DFT results

GdNiO2 in No. 12 by r2SCAN+U → B/G ratio 4.83, longitudinal sound velocity 4.87 km s⁻¹, transverse sound velocity 1.96 km s⁻¹, Debye-averaged speed of sound 2.22 km s⁻¹, Debye temperature (Θ_D) 262 K, minimum lattice thermal conductivity 0.77 W/m-K
AgV2(P2O7)2 in No. 2 by r2SCAN+U → B/G ratio 1.96, longitudinal sound velocity 6.11 km s⁻¹, transverse sound velocity 3.37 km s⁻¹, Debye-averaged speed of sound 3.75 km s⁻¹, Debye temperature (Θ_D) 485 K, minimum lattice thermal conductivity 1.3 W/m-K